Within DFT (PBEsol), cubic ScIr2Ga (Fm-3m) (+2% biaxial (110) strain at constant perpendicular cell length) is found to have a min. optical phonon freq. at Γ (imag. as negative) of 139.0 1/cm.
Within HSE06 hybrid DFT, trigonal Pd9InSn2 (P-3m1) is found to have a calculated energy gap of 0.00 eV.
Within DFT (PBEsol), pyrochlore lanthanum hafnate (Fd-3m) is found to have a min. optical phonon freq. at Γ (imag. as negative) of 52.80 1/cm, an average electronic part of the relative permittivity of 4.706, a long-wavelength index of refraction (isotropic average) of 2.169 and a linear birefringence (e-ray index minus o-ray index) of 0.000.
Within optB86b-vdW, BiTeS2 (C2) (remark: doubtful: it includes the strain energy of another functional's geometry) is found to have an enthalpy of formation of -0.23 eV atom⁻¹.
Within HSE06 hybrid DFT, TaIrPtNi (Pmmm) is found to have a bulk modulus K of 295 GPa.
Within r2SCAN meta-GGA, orthorhombic TiCuB (Cmcm) (-2.25% biaxial (001) strain at constant perpendicular cell length) (remark: without LO-TO splitting) is found to have a highest optical phonon frequency at Γ of 878 1/cm.
zircon gadolinium vanadate was studied in HSE06 hybrid DFT, where its magnetic moment equals 1.17 μB per atom.
Within r2SCAN meta-GGA, LuAu2AgGa2 (P-3m1) is found to have an atomic volume of 18.4 Å³ per atom.
Within DFT (PBEsol), InAg3 (Pmmm) is found to have an enthalpy of formation of -0.03 eV atom⁻¹.
Within SCAN, Y2ZnAl (Imm2) is found to have a density of states within about 0.2 eV of the Fermi energy of 0.782 states/eV per atom and a ⟨vF⟩ of 2.969 10⁵ m/s.
trigonal Pb5SnS6 (P-3m1) was studied in DFT (PBEsol), where its enthalpy of formation equals -0.55 eV atom⁻¹.
Within AK13, tetragonal ordered AlP0.5Sb0.5 (I-42d) is found to have a calculated energy gap of 2.32 eV.